* single Bi atom on Se-deficient freestanding monolayer 1T-HfSe2, with a closest pair of Se atoms removed from the top and bottom surfaces, adsorbed state, 46-atom supercell of the sheet: r2SCAN+rVV10 (remark: the spin state depends on the k-mesh) highest filled level relative to the vacuum (on the atom's side) -5.03 eV, lowest empty level relative to the vacuum (on the atom's side) -4.87 eV
* initially bare Si0.5Ge0.5(100), with buckled dimers (p(2×2)), after adsorbing 6.5 HF per nm², reaction HF(g) → HF(surface, split or whole), 1.23 nm² cell: RPBE//r2SCAN+rVV10 (remark: r2SCAN+rVV10 missed its lab check on metals; a rebuilt layer, which a real surface needn't reach; one random arrangement of the alloy) mean reaction energy (from zero up to this coverage) -1.55 eV, mean reaction energy (from 4.9 per nm² up to this coverage) -0.79 eV
* copper dialuminide (CuAl2) [I4/mcm], tantalum replacing copper: LAK + defect scattering theory (remark: not checked against measurements) residual resistivity in the dilute limit (averaged over directions) 19.0 μΩ cm per at.%
* through-layer S divacancy on neighbouring sites of the two faces of free-standing single-layer 1T-HfS2: rev-vdW-DF2 (remark: depends on the cell's size; not checked against measurements) binding energy (positive if they attract) (between neutral defects) -0.56 eV
* Cu(111) (clean surface), reaction Ru(EtCp)2 → C14H17Ru* + H* (by C-H scission; Ru(EtCp)2 = bis(ethylcyclopentadienyl)ruthenium) at a full inhibitor layer of 2,2,6,6-tetramethyl-3,5-heptanedione (enol) (bound by Hthd → C11H19O2* + ½ H2; 1.3 per nm²), less one molecule per cell,, A = 1.48 nm² per cell: optB88-vdW//r2SCAN+rVV10 (remark: not checked against measurements; an unconfirmed saddle; the inhibitors move aside, over an unknown barrier) transition-state energy (relative to the separated reactants) 0.40 eV, activation barrier (from the adsorbed state) 1.72 eV, shift of the transition-state energy by the inhibitor (inhibited less uninhibited surface, each at its best site) 0.23 eV
* initially uncovered monoclinic-phase HfO2 (-111) facet following adsorption of 6.9 HCl per square nanometre, removal of one surface atom as H2O(g), surface area of 1.31 nm² per cell: r2SCAN+rVV10 (remark: not checked against measurements; a rebuilt layer, which a real surface needn't reach; an upper bound) removal energy (at the easiest site found, with any ligands taken from the surface) 1.40 eV
* silicon-I, sodium interstitial adjacent to platinum on a lattice site, spin magnetic moments of 1 and 0 μB in charge states 0 and -1, respectively: DD-r2SCAN (remark: the spin is unsure; such values missed their lab check) emission width at 0 K (hole capture at charge -1) 0.12 eV
* neutral Ba atom interacting with a neutral Lu atom in vacuum, lowest state found, positive when the dipole vector (− to +) points toward Lu: scalar-relativistic r2SCAN dipole moment (2.6 Å apart) -5.80 D, dipole moment (2.8 Å apart) -5.17 D
* gas-phase reaction SiH3OCH3 → SiHOCH3 + H2: transition-state theory on ωB97M(2)//PBE0-D3(BJ) with Lindemann falloff (remark: the same calculation in ωB97M-V missed its lab check on main-group rates) log10 of the rate constant in s⁻¹ (300 °C, in 100 Pa of N2) -11.7
* gaseous GaCl2(NH2), name: amidodichlorogallium: r2SCAN-D4//ωB97X-D3(BJ) (remark: this method's mean absolute error is over its lab check's limit) vertical ionization energy 10.05 eV
* gas-phase dissociation AlMe(iPr)⁺ → Al(iPr)⁺ + CH3: ωB97M-V//ωB97X-D3(BJ) (remark: not checked against measurements) dissociation energy at 0 K 3.04 eV
* Ti7P4 [C2/m]: RPBE//rev-vdW-DF2 (remark: not checked against measurements) harmonic enthalpy of formation at 298 K (from solid Ti and black phosphorus) -1.119 eV/atom
* nitrogen substituting for oxygen in amorphous indium zinc oxide with In:Zn = 1:2, O site, d(O–In) = 2.11, 2.13, 2.26, 2.32 Å in the pristine structure: HISS (remark: a learned potential made the glass; not checked against measurements, and a related check on crystals missed; a single hole may be bound too weakly; one site in one model; includes a lasting rearrangement of the glass) transition level below conduction band (+1/0) 0.37 eV, transition level above valence band (+1/0) 2.57 eV
* the gas-phase reaction In(OMe) → In + OMe: CCSD(T)//PBE0-D3(BJ) (remark: not checked against measurements; spin-orbit coupling is treated only roughly) bond dissociation enthalpy at 298 K 333.6 kJ/mol
* tBuNHNH2 adsorbed on hydroxylated α-Al2O3(0001), with 15.3 bridging OH per nm², coverage 0.73 per nm², intact: r2SCAN+rVV10 net Bader charge on the adsorbate 0.03 e, vacuum level shift on adsorption -0.29 eV
* an isolated pair of neutral Co and As atoms, lowest electronic state found, relative to the separate atoms: scalar-relativistic ωB97M-V (remark: not checked against measurements) interaction energy (0.25 Å apart) 9243.5 eV, interaction energy (0.3 Å apart) 6046.2 eV, interaction energy (0.35 Å apart) 4101.4 eV, interaction energy (0.4 Å apart) 2766.0 eV, interaction energy (0.45 Å apart) 1927.9 eV, interaction energy (0.5 Å apart) 1390.8 eV
* the gas-phase ion-pair formation e⁻ + Ni(CO)2(py) → Ni(CO)(py)⁻ + CO⁺ + e⁻, py: pyridine: ωB97M-V//ωB97X-D3(BJ) (remark: not checked against measurements; the double hybrid and the other functionals disagree) thermochemical threshold energy at 0 K 14.71 eV
* the reaction Al(CH3)3F* + RhF5* → Al(CH3)2F* + Rh(CH3)F5* on Al/Rh-terminated RhAl(110): harmonic transition-state theory on RPBE//rev-vdW-DF2 (remark: only an estimate, as no saddle converged; further bonds break past the saddle) log10 of the forward rate constant in s⁻¹ (200 °C, per site at unit coverages) -5.8, log10 of the forward rate constant in s⁻¹ (300 °C, per site at unit coverages) -2.5, log10 of the forward rate constant in s⁻¹ (400 °C, per site at unit coverages) -0.2, log10 of the backward rate constant in s⁻¹ (300 °C, per site at unit coverages) 2.2
* an isolated pair of neutral Li and Kr atoms, lowest electronic state found, positive if the Kr end is positive: scalar-relativistic r2SCAN dipole moment (0.8 Å apart) 2.35 D, dipole moment (0.9 Å apart) 2.48 D, dipole moment (1 Å apart) 2.70 D, dipole moment (1.1 Å apart) 2.99 D, dipole moment (1.2 Å apart) 3.24 D, dipole moment (1.3 Å apart) 3.45 D
* an isolated pair of neutral K and Tl atoms, lowest electronic state found, head-on collision, by centre-of-mass energy: scalar-relativistic PBE0 (remark: not checked against measurements; lacks spin-orbit coupling, which matters here) distance of closest approach (at 1 eV) 2.450 Å, distance of closest approach (at 3 eV) 2.154 Å, distance of closest approach (at 10 eV) 1.800 Å, distance of closest approach (at 30 eV) 1.477 Å, distance of closest approach (at 100 eV) 1.146 Å
* wurtzite AlN alloyed with Er at 50% of the cation sites, zero external stress, single Al24Er24N48 SQS cell, lowest-lying free (unconstrained) switching path found, 48-f.u. cell: r2SCAN (remark: not checked against measurements) switching barrier 39.2 meV per formula unit
* 4H-SiC(0001), with one OH on each top Si atom, Br atom (bonded to Hf; accepting an H bond from O; one of 4 alike) of intact adsorbed HfBr4, coverage 1.02 per nm²: HSE06 ΔSCF on r2SCAN+rVV10 geometries (remark: its lab check passed, but had no case like this; an idealized termination) core-level Br 3d5/2 binding energy (from the vacuum level of the adsorbate-free surface, calibrated to one measured line) 72.73 eV
* tetragonal (P42/nmc) ZrO2 with Al on 6.25% of the cation sites and compensating vacancies on 1.56% of the O sites, clamped to the polar phase's (001) plane at -2% biaxial strain, in its own lowest orientation, one quasi-random Zr30Al2O63 cell: r2SCAN (remark: the same calculation in r2SCAN+rVV10 missed its lab check) mean static permittivity (at fixed strain) 36.7, static permittivity normal to the film (at fixed strain, with its fourfold axis in the film's plane) 48.4, lowest principal static permittivity (at fixed strain) 19.1, middle principal static permittivity (at fixed strain) 42.3, highest principal static permittivity (at fixed strain) 48.7
* reaction TiCl4(g) + 7/2 [AlH(CH3)2]2(g) → TiAl2(s) + 4 Al(CH3)2Cl(g) + AlH2(CH3)(g) + 5 CH4(g): optB88-vdW//rev-vdW-DF2 (remark: this method missed its lab check, putting depositions too far uphill) electronic reaction energy -0.92 eV, reaction free energy with each gas at 1 bar (200 °C) -4.26 eV, reaction free energy with each gas at 1 bar (300 °C) -4.98 eV, reaction free energy with each gas at 1 bar (400 °C) -5.67 eV